Calculated properties

1. TaSi₂C₃ [#8], Sc substituting for Ta (site 2 of 2), 1/6 substitution: OFR2 (remark: doubtful: it includes the strain energy of another functional's geometry) substitution energy E_sub -1.23 eV
2. RuIr2Si2 [P-3m1], Pd substituting for Ir, 1 in 12: r2SCAN+SOC (remark: doubtful: it includes the strain energy of another functional's geometry) substitution energy E_sub -0.04 eV
3. Ba2MgPd4In3 [C222], Rb substituting for Ba, 1 in 6: hybrid DFT (HSE06) substitution energy E_sub 1.69 eV
4. Hf₄Ti₄C₅ [#160], Cl substituting for C (site 3 of 3), 1/10 substitution: r2SCAN+SOC substitution energy E_sub 0.53 eV
5. MgCu₂SiS₂Se₂ [#5], As substituting for S, 1/8 substitution: DFT-LDA (remark: doubtful: it includes the strain energy of another functional's geometry) substitution energy E_sub 2.03 eV
6. tetragonal H₆PNO₄, Ge substituting for P, 1/4 substitution: rSCAN (remark: doubtful: it includes the strain energy of another functional's geometry) substitution energy E_sub 4.90 eV
7. tau-manganese aluminum, As substituting for Al, 1/16 substitution: r2SCAN+rVV10 substitution energy E_sub 0.69 eV
8. Sc₅Ru₄Ga [#123], Cd substituting for Ga, 1/4 substitution: r2SCAN+SOC (remark: doubtful: it includes the strain energy of another functional's geometry) substitution energy E_sub 0.69 eV
9. Al₇P₄As₃ [#146], Si substituting for P (site 2 of 2), 1/12 substitution: PET-OMat-S (machine-learned potential) substitution energy E_sub 2.19 eV
10. Zr3Ni [Cmcm], Zn substituting for Ni, 1 in 6: r2SCAN+rVV10 substitution energy E_sub 0.71 eV
11. Ag₃InAl₂Se₆ [#82], Cd substituting for Al (site 3 of 3), 1/4 substitution: hybrid DFT (HSE06) (remark: doubtful: it includes the strain energy of another functional's geometry) substitution energy E_sub 2.16 eV
12. Zr5AlSb3 [P63/mcm], Hg substituting for Al, 1 in 4: MACE-MPA-0 (machine-learned potential) substitution energy E_sub 0.84 eV
13. Ba₃Ag₂ [#148], La substituting for Ba (14-fold site), 1/18 substitution: TM (remark: doubtful: it includes the strain energy of another functional's geometry) substitution energy E_sub 0.24 eV
14. akimotoite (magnesium metasilicate) [#148], Ga substituting for Mg, 1/14 substitution: hybrid DFT (HSE06) substitution energy E_sub 5.23 eV
15. wolframite-type scandium orthotantalate, H substituting for O (next to 2 Sc and 1 Ta), 1/16 substitution: r2SCAN+D3(BJ) (remark: doubtful: it includes the strain energy of another functional's geometry) substitution energy E_sub 6.03 eV
16. KAuC₂ [#123], Hg substituting for Au, 1/8 substitution: r2SCAN+SOC (remark: doubtful) substitution energy E_sub 1.28 eV